First-principles data

## MgCd3SSe3 (No. 8), (010) surface plane, thickness t = 4.2 Å
r²SCAN results
ionization potential: 6.34 eV

## Ca2Sn2AsP, (110) film, about 12 Å thick
BEEF-vdW results
work function: 4.07 eV

## HfTa3C2 (No. 164), titanium dopant on a hafnium site (Ti_Hf), on 1 of 6 sublattice sites
r2SCAN+SOC results
density of states within about 0.4 eV of the Fermi level: 0.479 states/eV per atom

## ZrSn4S7Se3 (P3m1)
r2SCAN+D3(BJ) results
theoretical widest gap near the Fermi level: 0.891 eV
theoretical gap between filled and empty levels: 0.891 eV